Computed values

formula; space group; method; remark; result
pyrargyrite (Ag₃SbS₃); -; HSE06 + SOC; -; intrinsic thermopower at 900 K with a scattering rate proportional to the density of states 547 μV K⁻¹
tetragonal Ga₃CuAs₂Te₂; P4̄m2; r2SCAN + SOC; The undoped crystal's own electrons and holes change the coefficient by 10 μV/K or more up to 10¹⁹ per cm³ at 600 K and up to 10¹⁹ at 900 K, and the second set's often at heavier doping and lower temperature too. Those values, of which some even have their sign reversed, hang on the gap, and on giving electrons and holes the same relaxation time. r2SCAN usually makes a gap too narrow. HSE06 gives these bands a gap of 0.80 eV; "intrinsic thermopower at 300 K with a scattering rate proportional to the density of states -470 μV K⁻¹; intrinsic thermopower at 600 K with a scattering rate proportional to the density of states -245 μV K⁻¹; intrinsic thermopower at 900 K with a scattering rate proportional to the density of states -182 μV K⁻¹"
hexagonal PdLaP; P6₃/mmc; HSE06 + SOC; -; "intrinsic thermopower at 300 K with a scattering rate proportional to the density of states 29 μV K⁻¹; intrinsic thermopower at 600 K with a scattering rate proportional to the density of states 64 μV K⁻¹; intrinsic thermopower at 900 K with a scattering rate proportional to the density of states 76 μV K⁻¹"
orthorhombic HfScCuS₄; Imma; r2SCAN + SOC; The undoped crystal's own electrons and holes change the coefficient by 10 μV/K or more up to 10¹⁸ per cm³ at 300 K, up to 10¹⁹ at 600 K and up to 10²⁰ at 900 K, and the second set's often at heavier doping and lower temperature too. Those values, of which some even have their sign reversed, hang on the gap, and on giving electrons and holes the same relaxation time. r2SCAN usually makes a gap too narrow. HSE06 gives these bands a gap of 0.89 eV; "intrinsic thermopower at 300 K with a scattering rate proportional to the density of states -314 μV K⁻¹; intrinsic thermopower at 600 K with a scattering rate proportional to the density of states -176 μV K⁻¹; intrinsic thermopower at 900 K with a scattering rate proportional to the density of states -129 μV K⁻¹"
InP5; Pmc21; HSE06 + SOC; -; "intrinsic thermopower at 600 K with a scattering rate proportional to the density of states -320 μV K⁻¹; intrinsic thermopower at 900 K with a scattering rate proportional to the density of states -152 μV K⁻¹"
orthorhombic ScCuBaSe₃; Cmcm; r2SCAN + SOC; The undoped crystal's own electrons and holes change the coefficient by 10 μV/K or more up to 10¹⁸ per cm³ at 900 K, and the second set's often at heavier doping and lower temperature too. Those values hang on the gap, and on giving electrons and holes the same relaxation time. r2SCAN usually makes a gap too narrow. HSE06 gives these bands a gap of 1.37 eV; "intrinsic thermopower at 600 K with a scattering rate proportional to the density of states 44 μV K⁻¹; intrinsic thermopower at 900 K with a scattering rate proportional to the density of states -55 μV K⁻¹"
monoclinic SnRhS; P2₁/c; HSE06 + SOC; -; "intrinsic thermopower at 300 K with a scattering rate proportional to the density of states 876 μV K⁻¹; intrinsic thermopower at 600 K with a scattering rate proportional to the density of states 455 μV K⁻¹; intrinsic thermopower at 900 K with a scattering rate proportional to the density of states 312 μV K⁻¹"
monoclinic AgInSe₂O₈; C2/m; r2SCAN + SOC; "The undoped crystal's own electrons and holes change the coefficient by 10 μV/K or more up to 10¹⁸ per cm³ at 900 K, and the second set's often at heavier doping and lower temperature too. Those values hang on the gap, and on giving electrons and holes the same relaxation time. r2SCAN usually makes a gap too narrow. HSE06 gives these bands a gap of 2.76 eV; The holes are so heavy that they may hop rather than move in bands, which the calculation assumes"; intrinsic thermopower at 900 K with a scattering rate proportional to the density of states -763 μV K⁻¹